Simulation summary

| Formula | Space group | Functional | Result |
|---|---|---|---|
| Ag2CdHgAs2S6 | P1 | r²SCAN | electron effective mass m* 0.52 m_e |
| Cd$_{4}$SO$_{3}$ | #215 | SevenNet-l3i5 (machine-learned potential) | average volume per atom 19 Å3/atom |